Simulation summary

Q: What does r²SCAN give for ScHf2Rh in Immm?
A: The EFG tensor eigenvalue V_zz for Sc is 2.47 ×10²¹ V/m², the asymmetry parameter η of the Sc EFG tensor is 0.19, the Sc quadrupolar coupling constant C_Q (absolute value) is 13.1 MHz, the highest NQR transition frequency for Sc is 2.81 MHz, the EFG tensor eigenvalue V_zz for Hf is 17.8 ×10²¹ V/m² and the asymmetry parameter η of the Hf EFG tensor is 0.71.

Q: What does r²SCAN+rVV10 give for Ba4AsSe2 in Cmcm?
A: The EFG tensor eigenvalue V_zz for As is -8.64 ×10²¹ V/m², the asymmetry parameter η of the As EFG tensor is 0.91, the As quadrupolar coupling constant C_Q (absolute value) is 65.0 MHz, the highest NQR transition frequency for As is 36.7 MHz, the EFG tensor eigenvalue V_zz for Se is 0.54 ×10²¹ V/m² and the asymmetry parameter η of the Se EFG tensor is 0.17.

Q: What does r²SCAN give for La₃AgSiS₇ in No. 173?
A: The EFG tensor eigenvalue V_zz for Ag is 16.2 ×10²¹ V/m², the asymmetry parameter η of the Ag EFG tensor is 0.00, the EFG tensor eigenvalue V_zz for La is -7.59 ×10²¹ V/m², the asymmetry parameter η of the La EFG tensor is 0.94, the La quadrupolar coupling constant C_Q (absolute value) is 37.8 MHz and the highest NQR transition frequency for La is 7.32 MHz.

Q: What does r²SCAN+U+rVV10 give for TlMn₂InBr₈ in No. 12?
A: The EFG tensor eigenvalue V_zz for In is -3.37 ×10²¹ V/m², the asymmetry parameter η of the In EFG tensor is 0.11, the In quadrupolar coupling constant C_Q (absolute value) is 62.9 MHz and the highest NQR transition frequency for In is 10.5 MHz.

Q: What does r²SCAN give for KAgIrF₆ in No. 149?
A: The EFG tensor eigenvalue V_zz for F is 15.8 ×10²¹ V/m² and the asymmetry parameter η of the F EFG tensor is 0.33.

Q: What does r²SCAN+U give for Sr2YCu2MnO7 in Ima2?
A: The EFG tensor eigenvalue V_zz for Cu is -9.71 ×10²¹ V/m², the asymmetry parameter η of the Cu EFG tensor is 0.00, the Cu quadrupolar coupling constant C_Q (absolute value) is 51.7 MHz, the highest NQR transition frequency for Cu is 25.8 MHz, the EFG tensor eigenvalue V_zz for Mn is -4.85 ×10²¹ V/m² and the asymmetry parameter η of the Mn EFG tensor is 0.50.

Q: What does r²SCAN give for hafnium indium carbide MAX phase in No. 194?
A: The EFG tensor eigenvalue V_zz for Hf is 11.3 ×10²¹ V/m², the asymmetry parameter η of the Hf EFG tensor is 0.00, the Hf quadrupolar coupling constant C_Q (absolute value) is 924 MHz, the highest NQR transition frequency for Hf is 198 MHz, the EFG tensor eigenvalue V_zz for In is -26.1 ×10²¹ V/m² and the asymmetry parameter η of the In EFG tensor is 0.00.

Task: estimate the r²SCAN+rVV10 result for SrCa2PbS4 in Imma.
Answer: EFG tensor eigenvalue V_zz for Sr 1.25 ×10²¹ V/m², asymmetry parameter η of the Sr EFG tensor 0.09, Sr quadrupolar coupling constant C_Q (absolute value) 9.21 MHz, highest NQR transition frequency for Sr 1.53 MHz, EFG tensor eigenvalue V_zz for Pb -0.75 ×10²¹ V/m² and asymmetry parameter η of the Pb EFG tensor 0.36

Q: What does r²SCAN+rVV10 give for LaMnSb₃ in No. 57?
A: The EFG tensor eigenvalue V_zz for La is 1.93 ×10²¹ V/m², the asymmetry parameter η of the La EFG tensor is 0.38, the La quadrupolar coupling constant C_Q (absolute value) is 9.62 MHz, the highest NQR transition frequency for La is 2.03 MHz, the EFG tensor eigenvalue V_zz for Mn is 0.30 ×10²¹ V/m² and the asymmetry parameter η of the Mn EFG tensor is 0.69.

Task: estimate the r²SCAN result for Na2MnTiS4 in P2/m.
Answer: EFG tensor eigenvalue V_zz for Mn 2.20 ×10²¹ V/m², asymmetry parameter η of the Mn EFG tensor 0.03, Mn quadrupolar coupling constant C_Q (absolute value) 17.5 MHz, highest NQR transition frequency for Mn 5.26 MHz, EFG tensor eigenvalue V_zz for Ti 0.90 ×10²¹ V/m² and asymmetry parameter η of the Ti EFG tensor 0.88

Q: What does r²SCAN+rVV10 give for Ca₂RhBi₂ in No. 12?
A: The EFG tensor eigenvalue V_zz for Rh is 5.03 ×10²¹ V/m² and the asymmetry parameter η of the Rh EFG tensor is 0.04.

Task: estimate the r²SCAN result for Ca₃ZnIn₃Ge₂ in No. 189.
Answer: EFG tensor eigenvalue V_zz for Ge -13.9 ×10²¹ V/m², asymmetry parameter η of the Ge EFG tensor 0.00, Ge quadrupolar coupling constant C_Q (absolute value) 65.8 MHz and highest NQR transition frequency for Ge 11.0 MHz

Task: estimate the r²SCAN+rVV10 result for Ca₅Po₄Se in No. 71.
Answer: EFG tensor eigenvalue V_zz for Se -3.51 ×10²¹ V/m² and asymmetry parameter η of the Se EFG tensor 0.03

Q: What does r²SCAN give for AcBi₂O₄At in No. 123?
A: The EFG tensor eigenvalue V_zz for O is 8.64 ×10²¹ V/m², the asymmetry parameter η of the O EFG tensor is 0.77, the O quadrupolar coupling constant C_Q (absolute value) is 5.35 MHz, the highest NQR transition frequency for O is 1.47 MHz, the EFG tensor eigenvalue V_zz for At is 13.6 ×10²¹ V/m² and the asymmetry parameter η of the At EFG tensor is 0.00.

Task: estimate the r²SCAN result for La₂Mg₁₇Ru₄ in No. 121.
Answer: EFG tensor eigenvalue V_zz for La 35.7 ×10²¹ V/m², asymmetry parameter η of the La EFG tensor 0.42, La quadrupolar coupling constant C_Q (absolute value) 178 MHz, highest NQR transition frequency for La 37.5 MHz, EFG tensor eigenvalue V_zz for Ru 13.0 ×10²¹ V/m² and asymmetry parameter η of the Ru EFG tensor 0.04

Task: estimate the r²SCAN result for Sr₂PtScO₆ in No. 12.
Answer: EFG tensor eigenvalue V_zz for Sr -2.47 ×10²¹ V/m², asymmetry parameter η of the Sr EFG tensor 0.48, Sr quadrupolar coupling constant C_Q (absolute value) 18.2 MHz, highest NQR transition frequency for Sr 2.98 MHz, EFG tensor eigenvalue V_zz for Sc 0.36 ×10²¹ V/m² and asymmetry parameter η of the Sc EFG tensor 0.19